First-principles data

compound & space group & system & theory & calculated smallest direct gap [eV] \\
\hline
RbIrTe$_{2}$ (11$\bar{2}$0) surface & R$\bar{3}$m & 10.3 Å thick film & r2SCAN & 0.420 \\